First-principles data

HfZrTi4 (Immm)
functional: OFR2
density of states within about 0.4 eV of the Fermi level: 1.052 states/eV per atom

MgGeN2 (#160)
functional: AM05
shear modulus (Hill average): 64.15 GPa
Young's modulus (Hill average): 164.6 GPa
elastic constant C11: 236.3 GPa
elastic constant C12: 86.48 GPa
elastic constant C13: 51.11 GPa
elastic constant C33: 284.8 GPa

L12 TiAl3 (#221)
functional: LAK
density of states within about 0.2 eV of the Fermi level: 0.544 states/eV per atom
mean Fermi velocity: 5.504 10⁵ m/s

Sr2SCl2 (#166)
functional: r²SCAN+D3(BJ)
volume: 29.7 Å³ per atom